Computed values

carbon(310) surface (#227), C atom 0.33 Å beneath the outermost atom, 18.0 Å slab relaxed in a 1×1 cell, termination sharing one atomic layer between the two cleaved sides by r²SCAN => outward displacement from the ideal bulk position -0.12 Å, in-plane displacement from the bulk position 0.11 Å, Bader charge -0.08 e, nearest-neighbor C-C distance 1.41 Å
h-boron nitride, C-Mg pair (CN–MgB), 0 charge state, lattice parameters fixed at experimental values by r²SCAN => Bader charge on a single N atom at 3.1 Å from the defect centre -2.28 e, Bader charge on a single B atom at 3.3 Å from the defect centre 2.20 e, Bader charge on a single N atom at 3.3 Å from the defect centre -2.16 e, Bader charge on a single N atom at 3.4 Å from the defect centre -2.17 e, ⟨q<sub>Bader</sub>⟩ over 2 B atoms at 3.6 Å from the defect centre 2.20 e
(101) surface of α-cristobalite SiO<sub>2</sub> with 4.9 Q³ silanols/nm², gain peak (mostly the O-H stretch of weakly hydrogen-bonded OH bonded to Si) in the infrared difference spectrum (after less before, reacting groups only, field normal to the surface, 20 cm-1 line width) of the step O-HfBr3* + H → O-HfBr2* + HBr (earlier: HfBr4 binds at O-H and loses Br as HBr), slab model with a cell area of 1.6 nm² by r2SCAN+rVV10 (remark: such values missed their lab check in r2SCAN+rVV10; the product may have lower forms) => band position (harmonic approximation) 3572 cm⁻¹
Ti interstitial in a-Al<sub>2</sub>O<sub>3</sub>, charge +4, Fermi level at the gap centre, ⟨lowest-energy site⟩ averaged over the simulation cells by HSE06 on r2SCAN geometries (remark: not checked against measurements; a learned potential made the glass) => insertion energy relative to an isolated Ti atom -5.73 eV
HfSiO4 (I41/amd), Mn on Hf's site, charge 0, spin 3/2, about C2v symmetry, nucleus: Si with 4 O at 1.60 to 1.64 Å, 2.66 Å from the atom with the most spin by DD-PBE0 on HSE06 geometries => N↑ − N↓ in the atom's Voronoi cell 0.004 electrons
ditantalum nitride (#162), phosphorus trapped by the nitrogen vacancy, most stable of the nonequivalent N vacancy sites, P neighboring 6 Ta by r²SCAN (remark: not checked against measurements; the lowest interstitial has a host atom off its site, which may take a high barrier to reach; in the undisturbed crystal it would dissolve less, bind to vacancies more strongly and perhaps move faster) => vacancy trapping energy of interstitial phosphorus neglecting zero-point energy (positive when trapping is favorable) 2.35 eV, ZPE-corrected binding energy of interstitial phosphorus to the vacancy (positive for attraction) 2.35 eV
diamond cubic silicon, complex formed by a substitutional Au impurity and the vanadium interstitial, charge -1, spin 3/2, about C3v symmetry, nucleus: V with 9 Si at 2.49 to 2.72 Å and 1 Au at 2.61 Å, part of the defect and with the most spin by r2SCAN on HSE06 geometries (remark: transition-metal guests' couplings missed their lab check; sensitive to the k-mesh; rough, as it's sensitive to the k-mesh; the orbital term is left out, and may be large) => isotropic ⁵¹V hyperfine coupling constant 44.5 MHz, ⁵¹V anisotropic hyperfine coupling constant b (A<sub>∥</sub> = A<sub>iso</sub> + 2b) -5.54 MHz
zirconium carbide (#225), vacancy-mediated migration of Fe, replacing zirconium, with a zirconium-site vacancy as its partner by PBEsol on r2SCAN geometries (remark: not checked against measurements) => binding energy of the solute–vacancy pair (positive values mean binding) 2.16 eV
an O vacancy near the interface of orthorhombic HfO2(100) on amorphous Al2O3, 5.8 Å into the orthorhombic HfO2 from interface 2, at a site bonded to 3 Hf by TASK (remark: one site in one model; shallow levels aren't counted) => favored charge state at E<sub>F</sub> = E<sub>V</sub> of orthorhombic HfO<sub>2</sub> 2 e, lowest-energy charge state with the Fermi level at the conduction-band minimum of orthorhombic HfO<sub>2</sub> -2 e
monoclinic HfO2 (P21/c), Ca on Hf's site next to a vacancy of O, on the O site with 3 Hf neighbours at a mean 2.08 Å, net spin 0 μB at charge +2 and 1 μB at charge +1, in a metastable form at charge +1 by HISS (remark: one charge is never the lowest (negative U); such barriers missed their lab check, and real ones can be far lower) => non-radiative electron-capture barrier by Marcus theory, starting from charge state +2 0.12 eV
elementary step CH<sub>2</sub>NCH* → CH<sub>2</sub>NC* + H* on the Al/Cu-terminated η2-CuAl(001) surface, with cell axes ordered b < c < a by RPBE//rev-vdW-DF2 (remark: not checked against measurements) => energy change of the surface reaction, each species adsorbed on its own 0.87 eV
a single Cl adatom on Mo(211) by r2SCAN+rVV10 (remark: the slab's magnetism may be an artefact) => d<sub>min</sub>(adatom–Mo) at the lowest-energy adsorption site 2.46 Å, height above the topmost atom of the clean surface at the most stable adsorption site 2.10 Å, q<sub>Bader</sub> at the most stable adsorption site -0.64 e, magnitude of the Hirshfeld atomic spin population N↑ − N↓ of the adatom at the minimum-energy site 0.00 μ_B